DFT results

When Co2Cu2Fe3 [C2/m] (on the lattice of Ru3Cu2Co2) is calculated with MS1, the net spin moment is 1.73 μB/atom.

When MoSi4W [P4/nmm] (+1% biaxial strain in the (001) plane) is calculated with TM, the electronic DOS in a window of about ±0.4 eV centered on the Fermi energy is 0.107 states/eV per atom, the E(ε) − E(0) is 4.231 meV atom⁻¹ and the average in-plane stress (σxx + σyy)/2 (tensile > 0) is 5.138 GPa.

We ran HSE06+D3 on CaMgP2Te3Se3 [P1] and found that its calculated minimum direct energy gap is 2.290 eV.

We ran LDA on InS2Sb [R3m] (-0.75% biaxial strain in the (0001) plane) and found that its electron band mass is 0.26 m₀.